Calculated properties

gallium(III) arsenide, substitutional Se impurity at the As site next to a substitutional C impurity at the As site (SeAs–CAs), minimum-energy configuration at every charge state / HSE06 / relaxation volume ΔV<sub>rel</sub> of the 0 charge state: -25.0 Å³ / minimum dE_f/dε over defect orientations for biaxial tensile strain in the (001) plane, charge state 0: 122 meV/% / upper bound over defect orientations of the formation energy change per unit tensile biaxial strain in the (001) plane, defect charge 0: 133 meV/% / strain derivative of the defect formation energy for uniaxial stress along [110] (tensile strain positive), charge state 0, minimum over defect orientations: 52 meV/% / dE_f/dε for uniaxial stress ∥ [110] (ε > 0 in tension, q = 0, max. over orientations): 68 meV/%
disilicon dinitride oxide (space group Cmc2<sub>1</sub>), O monovacancy next to a substitutional C impurity at the N site (VO–CN), minimum-energy configuration at every charge state / DD-r2SCAN (remark: not checked against measurements) / charge-state +1 relaxation volume, Fermi level pinned to the valence band edge: 9.5 Å³ / relaxation volume in charge state +1 with the Fermi level at the conduction band minimum: 19.7 Å³ / rate of change of the formation energy with equibiaxial tensile strain in (001), charge +1, Fermi level at the top of the valence band: -95 meV/% / strain sensitivity of the charged-state formation energy at the VBM, q = +1, uniaxial tensile stress along [100], signed per unit tensile strain: 62 meV/%